First-principles data

Q: What does TASK give for La2PbTiO6 in R3?
A: The electron effective mass is 4.74 electron masses.

Q: What does r²SCAN+rVV10 give for W2TiMoTe8 in P3m1 (+0.8% uniaxial strain along [1-100])?
A: The mean transverse strain is -0.181 %.

Task: estimate the hybrid DFT (HSE06) result for Ba4Bi2S in I4/mmm (at 1.5 GPa).
Answer: change in volume -4.614 %

Task: estimate the AM05 result for CrVB4 in Pmma.
Answer: density of states within about 0.4 eV of the Fermi level 0.556 states/eV per atom, spin polarisation near the Fermi level 27.02 % and largest spin moment on one atom 1.201 μB

Q: What does HSE12+SOC give for BiSnAg in P4_2/mmc (remark: doubtful: it includes the strain energy of another functional's geometry)?
A: The energy relative to the F-43m order is -7.683 meV/atom.

Q: What does hybrid DFT (HSE06) give for YFeC2 in P4/nmm (remark: doubtful: it includes the strain energy of another functional's geometry)?
A: The formation energy is -0.04 eV per atom.

Q: What does DFT (PBEsol) give for Nb3Ru2Mo4 in P-3m1 (remark: doubtful)?
A: The density of states within about 0.2 eV of the Fermi level is 0.987 states/eV per atom and the elastic constant C11 is 375.1 GPa.

Q: What does MEAM (force field) give for MnNi5 in Cmmm?
A: The shear modulus (Hill average) is 78.49 GPa, the Young's modulus (Hill average) is 205.7 GPa, the Poisson's ratio (Hill average) is 0.310, the longitudinal speed of sound in a polycrystal is 5.751 km/s, the transverse speed of sound in a polycrystal is 3.015 km/s and the elastic Debye temperature is 449.2 K.

Task: estimate the hybrid DFT (HSE06) result for CrW2Te4Se2 in P3m1.
Answer: magnetic moment 0.23 μB per atom

Task: estimate the DFT (PBEsol) result for In2AlCu3Ir6 in C2/m.
Answer: lowest optical phonon at the zone centre (negative if imaginary) 40.79 cm⁻¹

Task: estimate the DFT (PBEsol) result for BiCr2Te6 in P-31m (spin-restricted).
Answer: volume 26.9 Å³ per atom

Task: estimate the HSE06+BSE result for Cu2KRbC4 in P-4m2 (at 2 gigapascals).
Answer: binding energy of the lowest direct exciton 0.723 eV and energy of the lowest bright exciton 2.481 eV

Q: What does DFT (PBEsol) give for La8P2Te4SeS in C2/m?
A: The density of states within about 0.4 eV of the Fermi level is 0.464 states/eV per atom, the shear modulus (Hill average) is 36.43 GPa, the Young's modulus (Hill average) is 93.07 GPa, the Poisson's ratio (Hill average) is 0.278, the longitudinal speed of sound in a polycrystal is 4.314 km/s and the transverse speed of sound in a polycrystal is 2.394 km/s.

Task: estimate the DD-RSH-CAM result for Bi3O4Cl in P4/mmm.
Answer: computed band gap 2.44 eV
As measured, Bi3O4Cl (C2/c) has a band gap of 2.79 eV (powder, indirect).

Q: What does HSE06+D3(BJ) give for TiHf2Te6 in C2/m (-2% (100) biaxial strain)?
A: The density of states within about 0.2 eV of the Fermi level is 0.157 states/eV per atom.

Task: estimate the MACE-MPA-0 (machine-learned potential) result for CdRuBa2O6 in Fm-3m.
Answer: lowest optical phonon at the zone centre (negative if imaginary) -98.76 cm⁻¹